DFT results

F-terminated m-HfO2(-111) (18.3 F nm⁻²), reaction Hf(hfac)2* + 2 F* → Hf vacancy + HfF2(hfac)2(g) at a top Hf atom (originally bonded to 6 F; already out on the surface, 6.3 Å from its lattice site), rebuilt surface geometry, in-plane cell area 1.31 nm²; r2SCAN+rVV10 (remark: not checked against measurements; crowded by its periodic images; the surface has many rebuilt forms, and lower ones may exist; the surface is metastable, as it has a lower form); etch product desorption energy 3.57 eV
chlorine-terminated m-HfO2(-111) with a Cl surface density of 9.2 nm⁻², reaction Hf(CF3COO)* + 3 Cl* → Hf vacancy + HfCl3(CF3COO)(g) at a top Hf atom (originally bonded to 4 O and 3 Cl), surface unit cell of 1.31 nm²; HSE06-D3(BJ)//r2SCAN+rVV10 (remark: not checked against measurements; includes the strain of a crowded layer; may include a rearrangement of the surface); etch product desorption energy 2.61 eV
BaF2(111), reaction BaH2* → Ba vacancy + BaH2(g) at a top Ba atom (originally bonded to 7 F), 1.48 nm² cell; ωB97M-V//r2SCAN+rVV10 (remark: not checked against measurements); etch product desorption energy 6.06 eV
α-AlF3(01-12) at its sixfold site, reaction AlBr* + 2 F* → Al vacancy + AlF2Br(g) at a top Al atom (originally bonded to 6 F), 1.92 nm² cell; r2SCAN+rVV10 (remark: not checked against measurements); etch product desorption energy 5.59 eV
CaF2(111), reaction Ca(Me2amd)2* → Ca vacancy + Ca(Me2amd)2(g) (Me2amd = N,N'-dimethylacetamidinate) at a top Ca atom (originally bonded to 7 F), surface unit cell of 1.52 nm²; r2SCAN+rVV10 (remark: not checked against measurements; a state may be metastable); etch product desorption energy 4.68 eV
amorphous HfOF2, reaction Hf(py)* + 4 F* → Hf vacancy + HfF4(py)(g) (py = pyridine) at a top Hf atom (originally bonded to 6 F), 1.39 nm² cell; ωB97M-V//r2SCAN+rVV10 (remark: not checked against measurements; a state may be metastable; one site of one small amorphous model); etch product desorption energy 3.25 eV
YF3(010), reaction YI2* + F* → Y vacancy + YFI2(g) at a top Y atom (originally bonded to 8 F), surface unit cell of 1.66 nm²; rev-vdW-DF2//r2SCAN+rVV10 (remark: not checked against measurements); etch product desorption energy 5.37 eV
HfF4(100), reaction Hf(tfac)2* + 2 F* → Hf vacancy + HfF2(tfac)2(g) (tfac = trifluoroacetylacetonate) at a top Hf atom (originally bonded to 6 F), surface unit cell of 1.52 nm²; HSE06-D3(BJ)//r2SCAN+rVV10 (remark: not checked against measurements; a state may be metastable); etch product desorption energy 3.73 eV
α-PdCl2(110) slab, reaction Pd(NMe2)* + Cl* → Pd vacancy + PdCl(NMe2)(g) at a top Pd atom (originally bonded to 4 Cl), surface unit cell of 1.55 nm²; rev-vdW-DF2//r2SCAN+rVV10 (remark: not checked against measurements; another spin state is close in energy); etch product desorption energy 4.90 eV
ScF3(100) at its fivefold site, reaction Sc(CH3COO)3* → Sc vacancy + Sc(CH3COO)3(g) at a top Sc atom (originally bonded to 5 F), 1.62 nm² cell; ωB97M-V//r2SCAN+rVV10 (remark: not checked against measurements; a state may be metastable; includes a rearrangement of the surface; the vacancy's form may be peculiar to r2SCAN+rVV10); etch product desorption energy 5.88 eV
beta-ZrF4 (100), reaction Zr(en)* + 4 F* → Zr vacancy + ZrF4(en)(g) (en = ethylenediamine) at a top Zr atom (originally bonded to 6 F), surface unit cell of 1.54 nm²; ωB97M-V//r2SCAN+rVV10 (remark: not checked against measurements); etch product desorption energy 4.37 eV
δ-ZnCl2(100) surface, reaction Zn(SMe2)2* + 2 Cl* → Zn vacancy + ZnCl2(SMe2)2(g) at a top Zn atom (originally bonded to 4 Cl), surface unit cell of 1.82 nm²; HSE06-D3(BJ)//r2SCAN+rVV10 (remark: not checked against measurements; a state may be metastable); etch product desorption energy 2.02 eV
FeCl2(10-14), reaction Fe(NH3)2* + 2 Cl* → Fe vacancy + FeCl2(NH3)2(g) at a top Fe atom (originally bonded to 5 Cl), surface unit cell of 1.50 nm²; r2SCAN+rVV10 (remark: not checked against measurements; includes a rearrangement of the surface; the vacancy's form may be peculiar to r2SCAN+rVV10); etch product desorption energy 2.12 eV
LaCl3(10-10), reaction La(OCH3)3* → La vacancy + La(OCH3)3(g) at a top La atom (originally bonded to 8 Cl), surface unit cell of 1.96 nm²; HSE06-D3(BJ)//r2SCAN+rVV10 (remark: not checked against measurements; a state may be metastable); etch product desorption energy 5.04 eV
GaF3 in amorphous form, reaction Ga(Me2amd)3* → Ga vacancy + Ga(Me2amd)3(g) (Me2amd = N,N'-dimethylacetamidinate) at a top Ga atom (originally bonded to 5 F), surface unit cell of 1.39 nm²; r2SCAN+rVV10 (remark: not checked against measurements; a state may be metastable; crowded by its periodic images; one site of one small amorphous model); etch product desorption energy 4.01 eV
CuBr(110), reaction Cu* + Br* → Cu vacancy + CuBr(g) at a top Cu atom (originally bonded to 3 Br), 1.78 nm² cell; HSE06-D3(BJ)//r2SCAN+rVV10 (remark: not checked against measurements; the whole slab distorted, so it may not be the real surface); etch product desorption energy 3.14 eV
MnCl2(10-14), reaction MnBr2* → Mn vacancy + MnBr2(g) at a top Mn atom (originally bonded to 5 Cl), surface unit cell of 1.58 nm²; HSE06-D3(BJ)//r2SCAN+rVV10 (remark: not checked against measurements); etch product desorption energy 3.08 eV
fluorinated rutile SnO2 (110) facet with 9.3 × 10¹⁴ F atoms/cm², reaction Sn(tfac)* + 3 F* → Sn vacancy + SnF3(tfac)(g) (tfac = trifluoroacetylacetonate) at a top Sn atom (originally bonded to 5 O and 1 F), surface unit cell of 1.29 nm²; RPBE//r2SCAN+rVV10 (remark: not checked against measurements; sensitive to the slab's thickness); etch product desorption energy 1.30 eV
SrF2(111), reaction Sr(dmae)* + F* → Sr vacancy + SrF(dmae)(g) (dmae = 2-dimethylaminoethoxide) at a top Sr atom (originally bonded to 7 F), surface unit cell of 1.29 nm²; HSE06-D3(BJ)//r2SCAN+rVV10 (remark: not checked against measurements); etch product desorption energy 6.72 eV